1. an isolated pair of neutral He and Sc atoms, lowest electronic state found, classical scattering by the repulsive part of the potential, by centre-of-mass energy: scalar-relativistic ωB97M-V (remark: not checked against measurements) cross section for momentum transfer at an energy of 100 eV 1.28 Å², cross section for momentum transfer at an energy of 300 eV 0.580 Å², cross section for momentum transfer at an energy of 1000 eV 0.211 Å², cross section for momentum transfer at an energy of 3000 eV 0.0647 Å²
2. isolated neutral W–Bi atom pair, lowest-energy electronic solution found, classical scattering integral over the repulsive part of the pair potential, energy as E_CM: scalar-relativistic r²SCAN (remark: not checked against measurements) cross section for momentum transfer at an energy of 100 eV 6.13 Å², cross section for momentum transfer at an energy of 300 eV 3.99 Å², cross section for momentum transfer at an energy of 1000 eV 2.33 Å², cross section for momentum transfer at an energy of 3000 eV 1.35 Å²
3. isolated neutral O–Y atom pair, lowest-energy electronic solution found, classical scattering integral over the repulsive part of the pair potential, energy as E_CM: scalar-relativistic Hartree-Fock (remark: not checked against measurements) cross section for momentum transfer at an energy of 100 eV 2.61 Å², cross section for momentum transfer at an energy of 300 eV 1.61 Å², cross section for momentum transfer at an energy of 1000 eV 0.783 Å², cross section for momentum transfer at an energy of 3000 eV 0.347 Å²
4. isolated neutral S–Tc atom pair, lowest-energy electronic solution found, classical scattering integral over the repulsive part of the pair potential, energy as E_CM: scalar-relativistic MP2 (remark: not checked against measurements) cross section for momentum transfer at an energy of 100 eV 3.71 Å², cross section for momentum transfer at an energy of 300 eV 2.34 Å², cross section for momentum transfer at an energy of 1000 eV 1.19 Å², cross section for momentum transfer at an energy of 3000 eV 0.575 Å²
5. isolated neutral Mo–Ba atom pair, lowest-energy electronic solution found, classical scattering integral over the repulsive part of the pair potential, energy as E_CM: scalar-relativistic r²SCAN (remark: not checked against measurements) cross section for momentum transfer at an energy of 100 eV 5.48 Å², cross section for momentum transfer at an energy of 300 eV 3.54 Å², cross section for momentum transfer at an energy of 1000 eV 1.96 Å², cross section for momentum transfer at an energy of 3000 eV 1.06 Å²
6. isolated neutral N–Ru atom pair, lowest-energy electronic solution found, classical scattering integral over the repulsive part of the pair potential, energy as E_CM: scalar-relativistic PBE0 (remark: not checked against measurements) cross section for momentum transfer at an energy of 100 eV 2.34 Å², cross section for momentum transfer at an energy of 300 eV 1.49 Å², cross section for momentum transfer at an energy of 1000 eV 0.752 Å², cross section for momentum transfer at an energy of 3000 eV 0.336 Å²
7. isolated neutral Ne–Mg atom pair, lowest-energy electronic solution found, classical scattering integral over the repulsive part of the pair potential, energy as E_CM: scalar-relativistic LDA (remark: not checked against measurements) cross section for momentum transfer at an energy of 100 eV 2.24 Å², cross section for momentum transfer at an energy of 300 eV 1.14 Å², cross section for momentum transfer at an energy of 1000 eV 0.462 Å², cross section for momentum transfer at an energy of 3000 eV 0.184 Å²
8. isolated neutral Mo–Re atom pair, lowest-energy electronic solution found, classical scattering integral over the repulsive part of the pair potential, energy as E_CM: scalar-relativistic MP2 (remark: not checked against measurements; far from CCSD(T), as second order isn't enough) cross section for momentum transfer at an energy of 100 eV 4.64 Å², cross section for momentum transfer at an energy of 300 eV 3.21 Å², cross section for momentum transfer at an energy of 1000 eV 1.93 Å², cross section for momentum transfer at an energy of 3000 eV 1.08 Å²
9. isolated neutral Ca–As atom pair, lowest-energy electronic solution found, classical scattering integral over the repulsive part of the pair potential, energy as E_CM: scalar-relativistic PBE0 (remark: not checked against measurements) cross section for momentum transfer at an energy of 100 eV 3.92 Å², cross section for momentum transfer at an energy of 300 eV 2.30 Å², cross section for momentum transfer at an energy of 1000 eV 1.12 Å², cross section for momentum transfer at an energy of 3000 eV 0.556 Å²
10. isolated neutral Zn–Zr atom pair, lowest-energy electronic solution found, classical scattering integral over the repulsive part of the pair potential, energy as E_CM: scalar-relativistic PBE0 (remark: not checked against measurements) cross section for momentum transfer at an energy of 100 eV 4.09 Å², cross section for momentum transfer at an energy of 300 eV 2.51 Å², cross section for momentum transfer at an energy of 1000 eV 1.40 Å², cross section for momentum transfer at an energy of 3000 eV 0.746 Å²
11. isolated neutral Cr–Ni atom pair, lowest-energy electronic solution found, classical scattering integral over the repulsive part of the pair potential, energy as E_CM: scalar-relativistic r²SCAN (remark: not checked against measurements) cross section for momentum transfer at an energy of 100 eV 3.03 Å², cross section for momentum transfer at an energy of 300 eV 1.89 Å², cross section for momentum transfer at an energy of 1000 eV 1.02 Å², cross section for momentum transfer at an energy of 3000 eV 0.541 Å²
12. isolated neutral Mo–Tc atom pair, lowest-energy electronic solution found, classical scattering integral over the repulsive part of the pair potential, energy as E_CM: scalar-relativistic ωB97M-V (remark: not checked against measurements) cross section for momentum transfer at an energy of 100 eV 4.33 Å², cross section for momentum transfer at an energy of 300 eV 2.95 Å², cross section for momentum transfer at an energy of 1000 eV 1.75 Å², cross section for momentum transfer at an energy of 3000 eV 0.929 Å²
13. isolated neutral Se–Ta atom pair, lowest-energy electronic solution found, classical scattering integral over the repulsive part of the pair potential, energy as E_CM: scalar-relativistic Hartree-Fock (remark: not checked against measurements) cross section for momentum transfer at an energy of 100 eV 4.89 Å², cross section for momentum transfer at an energy of 300 eV 3.08 Å², cross section for momentum transfer at an energy of 1000 eV 1.72 Å², cross section for momentum transfer at an energy of 3000 eV 0.961 Å²
14. isolated neutral Al–V atom pair, lowest-energy electronic solution found, classical scattering integral over the repulsive part of the pair potential, energy as E_CM: scalar-relativistic r²SCAN (remark: not checked against measurements) cross section for momentum transfer at an energy of 100 eV 3.09 Å², cross section for momentum transfer at an energy of 300 eV 1.75 Å², cross section for momentum transfer at an energy of 1000 eV 0.772 Å², cross section for momentum transfer at an energy of 3000 eV 0.347 Å²
15. an isolated pair of neutral Na and Rh atoms, lowest electronic state found, classical scattering by the repulsive part of the potential, by centre-of-mass energy: scalar-relativistic CCSD(T) (remark: not checked against measurements) cross section for momentum transfer at an energy of 100 eV 3.34 Å², cross section for momentum transfer at an energy of 300 eV 1.98 Å²
16. an isolated pair of neutral Ni and Xe atoms, lowest electronic state found, classical scattering by the repulsive part of the potential, by centre-of-mass energy: scalar-relativistic LDA (remark: not checked against measurements) cross section for momentum transfer at an energy of 100 eV 4.25 Å², cross section for momentum transfer at an energy of 300 eV 2.76 Å², cross section for momentum transfer at an energy of 1000 eV 1.55 Å², cross section for momentum transfer at an energy of 3000 eV 0.822 Å²
17. isolated neutral In–Lu atom pair, lowest-energy electronic solution found, classical scattering integral over the repulsive part of the pair potential, energy as E_CM: scalar-relativistic MP2 (remark: not checked against measurements) cross section for momentum transfer at an energy of 100 eV 5.39 Å²
18. isolated neutral Mo–I atom pair, lowest-energy electronic solution found, classical scattering integral over the repulsive part of the pair potential, energy as E_CM: scalar-relativistic LDA (remark: not checked against measurements) cross section for momentum transfer at an energy of 100 eV 5.57 Å², cross section for momentum transfer at an energy of 300 eV 3.52 Å², cross section for momentum transfer at an energy of 1000 eV 1.92 Å², cross section for momentum transfer at an energy of 3000 eV 1.04 Å²
19. an isolated pair of neutral Sc and Mo atoms, lowest electronic state found, classical scattering by the repulsive part of the potential, by centre-of-mass energy: scalar-relativistic CCSD(T) (remark: not checked against measurements; less sure, as one determinant describes the pair poorly) cross section for momentum transfer at an energy of 100 eV 3.82 Å², cross section for momentum transfer at an energy of 300 eV 2.41 Å², cross section for momentum transfer at an energy of 1000 eV 1.32 Å²
20. an isolated pair of neutral Cu and W atoms, lowest electronic state found, classical scattering by the repulsive part of the potential, by centre-of-mass energy: scalar-relativistic r²SCAN (remark: not checked against measurements) cross section for momentum transfer at an energy of 100 eV 4.16 Å², cross section for momentum transfer at an energy of 300 eV 2.71 Å², cross section for momentum transfer at an energy of 1000 eV 1.58 Å², cross section for momentum transfer at an energy of 3000 eV 0.895 Å²
21. isolated neutral In–Hg atom pair, lowest-energy electronic solution found, classical scattering integral over the repulsive part of the pair potential, energy as E_CM: scalar-relativistic LDA (remark: not checked against measurements) cross section for momentum transfer at an energy of 100 eV 5.81 Å², cross section for momentum transfer at an energy of 300 eV 3.82 Å², cross section for momentum transfer at an energy of 1000 eV 2.20 Å², cross section for momentum transfer at an energy of 3000 eV 1.24 Å²
22. isolated neutral V–In atom pair, lowest-energy electronic solution found, classical scattering integral over the repulsive part of the pair potential, energy as E_CM: scalar-relativistic ωB97M-V (remark: not checked against measurements) cross section for momentum transfer at an energy of 100 eV 4.48 Å², cross section for momentum transfer at an energy of 300 eV 2.68 Å², cross section for momentum transfer at an energy of 1000 eV 1.42 Å², cross section for momentum transfer at an energy of 3000 eV 0.738 Å²
23. isolated neutral S–Rh atom pair, lowest-energy electronic solution found, classical scattering integral over the repulsive part of the pair potential, energy as E_CM: scalar-relativistic MP2 (remark: not checked against measurements) cross section for momentum transfer at an energy of 100 eV 3.60 Å², cross section for momentum transfer at an energy of 300 eV 2.32 Å², cross section for momentum transfer at an energy of 1000 eV 1.22 Å², cross section for momentum transfer at an energy of 3000 eV 0.589 Å²
24. isolated neutral Co–Bi atom pair, lowest-energy electronic solution found, classical scattering integral over the repulsive part of the pair potential, energy as E_CM: scalar-relativistic PBE0 (remark: not checked against measurements) cross section for momentum transfer at an energy of 100 eV 4.77 Å², cross section for momentum transfer at an energy of 300 eV 3.05 Å², cross section for momentum transfer at an energy of 1000 eV 1.70 Å², cross section for momentum transfer at an energy of 3000 eV 0.939 Å²
25. isolated neutral K–Ag atom pair, lowest-energy electronic solution found, classical scattering integral over the repulsive part of the pair potential, energy as E_CM: scalar-relativistic CCSD(T) (remark: not checked against measurements) cross section for momentum transfer at an energy of 100 eV 4.10 Å², cross section for momentum transfer at an energy of 300 eV 2.48 Å², cross section for momentum transfer at an energy of 1000 eV 1.35 Å², cross section for momentum transfer at an energy of 3000 eV 0.667 Å²
26. an isolated pair of neutral F and Cs atoms, lowest electronic state found, classical scattering by the repulsive part of the potential, by centre-of-mass energy: scalar-relativistic r²SCAN (remark: not checked against measurements) cross section for momentum transfer at an energy of 100 eV 3.28 Å², cross section for momentum transfer at an energy of 300 eV 2.04 Å², cross section for momentum transfer at an energy of 1000 eV 1.00 Å², cross section for momentum transfer at an energy of 3000 eV 0.463 Å²
27. isolated neutral La–W atom pair, lowest-energy electronic solution found, classical scattering integral over the repulsive part of the pair potential, energy as E_CM: scalar-relativistic ωB97M-V (remark: not checked against measurements) cross section for momentum transfer at an energy of 100 eV 5.50 Å², cross section for momentum transfer at an energy of 300 eV 3.70 Å², cross section for momentum transfer at an energy of 1000 eV 2.17 Å², cross section for momentum transfer at an energy of 3000 eV 1.23 Å²
28. an isolated pair of neutral Li and Xe atoms, lowest electronic state found, classical scattering by the repulsive part of the potential, by centre-of-mass energy: scalar-relativistic MP2 (remark: not checked against measurements) cross section for momentum transfer at an energy of 100 eV 2.52 Å², cross section for momentum transfer at an energy of 300 eV 1.27 Å², cross section for momentum transfer at an energy of 1000 eV 0.523 Å², cross section for momentum transfer at an energy of 3000 eV 0.206 Å²
29. an isolated pair of neutral B and O atoms, lowest electronic state found, classical scattering by the repulsive part of the potential, by centre-of-mass energy: scalar-relativistic Hartree-Fock (remark: not checked against measurements) cross section for momentum transfer at an energy of 100 eV 1.15 Å², cross section for momentum transfer at an energy of 300 eV 0.567 Å², cross section for momentum transfer at an energy of 1000 eV 0.195 Å², cross section for momentum transfer at an energy of 3000 eV 0.0630 Å²
30. isolated neutral Be–S atom pair, lowest-energy electronic solution found, classical scattering integral over the repulsive part of the pair potential, energy as E_CM: scalar-relativistic LDA (remark: not checked against measurements) cross section for momentum transfer at an energy of 100 eV 1.64 Å², cross section for momentum transfer at an energy of 300 eV 0.784 Å², cross section for momentum transfer at an energy of 1000 eV 0.310 Å², cross section for momentum transfer at an energy of 3000 eV 0.103 Å²
31. isolated neutral Os–Au atom pair, lowest-energy electronic solution found, classical scattering integral over the repulsive part of the pair potential, energy as E_CM: scalar-relativistic MP2 (remark: not checked against measurements; less sure, as one determinant describes the pair poorly) cross section for momentum transfer at an energy of 100 eV 5.55 Å², cross section for momentum transfer at an energy of 300 eV 3.74 Å²
32. an isolated pair of neutral Zn and Sn atoms, lowest electronic state found, classical scattering by the repulsive part of the potential, by centre-of-mass energy: scalar-relativistic CCSD(T) (remark: not checked against measurements) cross section for momentum transfer at an energy of 100 eV 4.44 Å², cross section for momentum transfer at an energy of 300 eV 2.86 Å²